{"formula": "Ru(0001) with no preadsorbed species", "case": "loss peak (mostly the symmetric C-H stretch of CH3 bonded to O) in the infrared difference spectrum (after less before, reacting groups only, field normal to the surface, 20 cm-1 line width) of the step OMe* + H* → MeOH (earlier: MeOH dissociates at a bond to H), in-plane cell area of 1.0 nm²", "xc": "r2SCAN+rVV10", "remark": "not checked against measurements; the product may have lower forms", "integrated IR intensity of a single line as high as the loss peak, per cell [km/mol]": 12}
{"formula": "otherwise H-covered Si(001)-2×1", "case": "loss peak (mostly the Ge-H stretch of GeH2 bonded to two Si) in the infrared difference spectrum (after less before, reacting groups only, field normal to the surface, 20 cm-1 line width) of the step Cl* + H* → HCl(g) (with one atom from each of two neighbouring top atoms that aren't dimerised (GeH-Cl and GeH-H); each site atom also has an outer H), 2.4 nm² cell", "xc": "r2SCAN+rVV10", "remark": "not checked against measurements; this method's intensities are noisy on Si and Ge, and weak ones by twofold or more; the product may have lower forms", "integrated IR intensity of a single line as high as the loss peak, per cell [km/mol]": 2.6}
{"formula": "(101)-oriented alpha-cristobalite SiO2 with 4.9 surface NH2 sites per nm²", "case": "loss peak (mostly the antisymmetric N-H stretch of weakly hydrogen-bonded NH2 bonded to Si; the lower in wavenumber of 2 such) in the infrared difference spectrum (after less before, reacting groups only, field normal to the surface, 20 cm-1 line width) of the step N-H* + HfCl4 → N-HfCl3* + HCl, in-plane cell area of 1.6 nm²", "xc": "r2SCAN+rVV10", "remark": "not checked against measurements; one of several forms of this termination; the product may have lower forms", "integrated IR intensity of a single line as high as the loss peak, per cell [km/mol]": 7.7}
{"formula": "hydroxylated monoclinic HfO2(-111) slab carrying 2.3 bridging and 2.3 terminal OH groups per square nanometer", "case": "loss peak (mostly the O-H stretch of OH bonded to Hf) in the infrared difference spectrum (after less before, reacting groups only, field normal to the surface, 20 cm-1 line width) of the step Mo(CO)6 → Mo(CO)5* + CO, in-plane cell area of 1.3 nm²", "xc": "r2SCAN+rVV10", "remark": "not checked against measurements; the product may have lower forms", "integrated IR intensity of a single line as high as the loss peak, per cell [km/mol]": 17}